According to LAK on r2SCAN geometries, an O atom (bonded to 3 In; 3.86 Å from the defect) at an O vacancy with one H 4.1 Å away (charge -1; as H on metal; the missing O was bonded to 1 In and 2 Ga; the metals nearest to the vacant site are In at 1.6 Å, In at 1.6 Å, In at 2.9 Å, In at 3.2 Å and Ga at 3.5 Å) in amorphous In-Ga oxide (In:Ga = 2:1) (remark: such values missed their lab check; a learned potential made the glass; metals trap two of the electrons, and in HSE06 such forms are almost never as stable as charge +1) has an electric quadrupole coupling constant C_Q of the O-17 nucleus of 5.60 MHz.